Task: estimate the transition-state theory with Eckart tunneling on PW6B95-D3(BJ)//ωB97X-D3(BJ) result for the gas-phase formation of RuCl2F2 and HCl from RuCl3F and HF by protonolysis (remark: the same calculation in ωB97M-V missed its lab check on rates; a ground state's spin is unsure; needs a change of spin, so may be far slower; another path, which needs no crossing of spins, may set the rate).
Answer: log10 of the rate constant in cm³ molecule⁻¹ s⁻¹ (100 °C, quintet path, high-pressure limit) -18.2, log10 of the rate constant in cm³ molecule⁻¹ s⁻¹ (200 °C, quintet path, high-pressure limit) -17.0, log10 of the rate constant in cm³ molecule⁻¹ s⁻¹ (300 °C, quintet path, high-pressure limit) -16.1 and log10 of the rate constant in cm³ molecule⁻¹ s⁻¹ (400 °C, quintet path, high-pressure limit) -15.6

Task: estimate the transition-state theory with Eckart tunneling on PW6B95-D3(BJ)//ωB97X-D3(BJ) result for the gas-phase protolysis SiCl(CH3)3 + HI → SiClI(CH3)2 + CH4 (remark: the same calculation in ωB97M-V missed its lab check on rates).
Answer: log₁₀ of the second-order rate constant (cm³ molecule⁻¹ s⁻¹) in the infinite-pressure limit at 100 °C -33.2, log₁₀ of the second-order rate constant (cm³ molecule⁻¹ s⁻¹) in the infinite-pressure limit at 200 °C -29.1, log₁₀ of the second-order rate constant (cm³ molecule⁻¹ s⁻¹) in the infinite-pressure limit at 300 °C -26.3 and log₁₀ of the second-order rate constant (cm³ molecule⁻¹ s⁻¹) in the infinite-pressure limit at 400 °C -24.4

Q: What does transition-state theory with Eckart tunneling on r2SCAN-D4//ωB97X-D3(BJ) give for the exchange reaction SiH2(CH3)2(g) + AlH3(g) → SiH3CH3(g) + AlH2(CH3)(g) (remark: not checked against measurements)?
A: The log₁₀ of the second-order rate constant (cm³ molecule⁻¹ s⁻¹) in the infinite-pressure limit at 100 °C is -23.4, the log₁₀ of the second-order rate constant (cm³ molecule⁻¹ s⁻¹) in the infinite-pressure limit at 200 °C is -21.3, the log₁₀ of the second-order rate constant (cm³ molecule⁻¹ s⁻¹) in the infinite-pressure limit at 300 °C is -19.9 and the log₁₀ of the second-order rate constant (cm³ molecule⁻¹ s⁻¹) in the infinite-pressure limit at 400 °C is -18.9.

Q: What does transition-state theory with Eckart tunneling on r2SCAN-D4//ωB97X-D3(BJ) give for the exchange reaction SiH2I2(g) + TiCl4(g) → SiHClI2(g) + TiHCl3(g) (remark: not checked against measurements; part of the path wasn't followed, so the barrier may be higher)?
A: The log₁₀ of the second-order rate constant (cm³ molecule⁻¹ s⁻¹) in the infinite-pressure limit at 100 °C is -29.5, the log₁₀ of the second-order rate constant (cm³ molecule⁻¹ s⁻¹) in the infinite-pressure limit at 200 °C is -26.4, the log₁₀ of the second-order rate constant (cm³ molecule⁻¹ s⁻¹) in the infinite-pressure limit at 300 °C is -24.5 and the log₁₀ of the second-order rate constant (cm³ molecule⁻¹ s⁻¹) in the infinite-pressure limit at 400 °C is -23.1.